BaV2Sb2O7 (#155) by DFT (r2SCAN) → largest spin moment on one atom 1.740 μB
ordered In0.5Al1.5O3 (#146), constrained to the InGa3O6 lattice by DFT-PBEsol → mean distance to the nearest neighbour 1.956 Å, mean distance from the Al site to its 6 nearest neighbours 2.000 Å
periclase (magnesium oxide), (001) plane strained biaxially by -1.2% by SCAN → energy relative to the unstrained cell 2.944 meV/atom, mean in-plane stress, positive in tension -4.468 GPa
CsAu3Se2 (#164) by DFT-PBE → energy of formation -0.49 eV/atom
InGa2AlO6 (Cm) by DFT-PBEsol → mean electron mass 0.26 m_e
InGaPSb (P3m1), +1.6% biaxial strain in the (0001) plane by WC → density of states within about 0.2 eV of the Fermi level 0.157 states/eV per atom, mean Fermi velocity 3.365 10⁵ m/s
NbMo3S7Se (#156), (0001) plane strained biaxially by +1% by PBE+D3(BJ) (remark: doubtful) → density of states within about 0.4 eV of the Fermi level 0.191 states/eV per atom
In2GaAlP4 (I-4), -1% biaxial strain in the (100) plane by GFN1-xTB (tight binding) → energy relative to the unstrained cell 1.442 meV/atom, mean in-plane stress, positive in tension -0.974 GPa
GeSiCSn (Pmn21), +3% uniaxial strain along [100] by SevenNet-l3i5 (machine-learned potential) → energy relative to the unstrained cell 6.621 meV/atom, uniaxial stress, positive in tension 4.034 GPa
ordered W0.75Mo0.25S2 (#187) by r2SCAN+rVV10 → mean electron mass 0.66 m_e
NiPt (R-3m), spins alternating (11-20) planes by DFT-PBEsol → net moment 0.00 μB/atom; vs experiment: NiPt (disordered, Fm-3m): saturation moment per atom 0.25 μB (disordered, vibrating sample magnetometer)
Ge2TeSe (R3m), -2% biaxial strain in the (0001) plane by CHGNet 0.3.0 (machine-learned potential) → volume 25.3 Å³/atom
MgZnSc4O8 (#216), under uniaxial strain of +1.2% in the [001] direction by rev-vdW-DF2 → mean electron mass 0.55 m_e
Ta2NbVO10 (#6) by TPSS → hole mass (harmonic mean over directions) 2.499 m_e
Y2InAlN4 (#156) by DFT (LDA) → hole mass (harmonic mean over directions) 1.808 m_e
FeCoPtNi (#47) by MACE-MPA-0 (machine-learned potential) → bulk modulus 206 GPa
ZnSnO2 (#129) by HSE06@PBE → calculated smallest direct gap 2.054 eV
fcc copper by DFT-PBE → elastic constant C44 76.72 GPa; vs experiment: C44 75.4 GPa (single crystal, 298 K, adiabatic)
CoCuAl3 (#156), (11-20) plane strained biaxially by -2% by CHGNet 0.3.0 (machine-learned potential) → energy relative to the unstrained cell 5.061 meV/atom, mean in-plane stress, positive in tension -3.007 GPa
Cd2SnSe2Te (#156), pressurized to 1.5 GPa by DFT-PBEsol → calculated band gap 0.00 eV
matlockite-type calcium hydride bromide by r2SCAN+D3(BJ) → lowest optical phonon at the zone centre (negative if imaginary) 83.88 cm⁻¹
ordered In0.5Sc0.5N (#156), pressurized to 12 GPa by GW (G₀W₀@PBE) → calculated smallest direct gap 1.693 eV
Sn2Ge2P2IBr, nanosheet, both in-plane lattice constants changed by +1.5% by DFT-PBE (remark: doubtful) → ionization energy 5.31 eV
titanium dioxide(B) (#12), (010) plane strained biaxially by +2.4% by GFN1-xTB (tight binding) (remark: doubtful) → mean electron mass 2.61 m_e; vs experiment: unstrained TiO2 (anatase, I41/amd): electron mass 1 m_e (smallest effective mass, slightly oxygen-deficient)